Q: What does DFT-PBEsol give for La3SnC (space group I4mm)?
A: The ρλ figure of merit for c-axis transport is 21.34 10⁻¹⁶ Ω m².

Q: What does DFT-r2SCAN give for ordered In₀.₂₅Ga₀.₇₅Sb₀.₇₅As₀.₂₅ (space group Pmm2, #25) (+1.5% uniaxial deformation along [100])?
A: The atomic volume is 28.9 Å3/atom.

Task: estimate the DFT-HSE06 result for the calcium lanthanum aluminum nitride Ca₂LaAlN (space group P4/mmm, #123) (constrained to the Ca₂LaInN lattice).
Answer: theoretical Eg 0.00 eV

Task: estimate the DFT-PBEsol result for RhPt3 (space group Pmmm).
Answer: enthalpy of formation -0.01 eV atom⁻¹

Task: estimate the DFT-r2SCAN result for ordered Sb₂S₀.₅Se₂.₅ (space group C2/m, #12) (remark: doubtful).
Answer: atomic volume 29.4 Å3/atom

Q: What does PBEsol+DMFT give for the manganese iron silicide MnFe₂Si₃ (space group Cmmm, #65)?
A: The maximum PM-phase persistent d-shell moment is 1.505 μ_B and the largest instantaneous d-shell magnetic moment is 2.306 μ_B.

Task: estimate the DFT-HSE06 result for GaAlSb2 (space group I-42d).
Answer: theoretical Eg 1.40 eV

Task: estimate the DFT-PBEsol result for VCu intermetallic (space group Pmma, #51).
Answer: D(E) averaged from about 0.2 eV below to about 0.2 eV above EF 0.759 states/eV per atom, Fermi velocity averaged over the Fermi surface 3.518 10⁵ m/s, ħω_p (directional average) 4.922 eV and orientation-averaged ρλ product 8.896 10⁻¹⁶ Ω m²

Task: estimate the SevenNet-0 (machine-learned potential) result for Rb5TlC2O6F2 (space group Pm).
Answer: highest Γ-point phonon frequency of the simulation cell 1410 cm-1

Q: What does DFT-HSE06 give for Mg₂PbGePAs₃ (space group P1, #1)?
A: The atomic volume is 26.1 Å3/atom.

Task: estimate the PET-OMat-S (machine-learned potential) result for the lanthanum manganese iron silicide LaMnFeSi₂ (space group I4̄m2, #119).
Answer: enthalpy of formation -0.58 eV atom⁻¹

Task: estimate the DFT-r2SCAN result for RuIn₂ intermetallic (space group P4/mmm, #123).
Answer: atomic volume 21.1 Å3/atom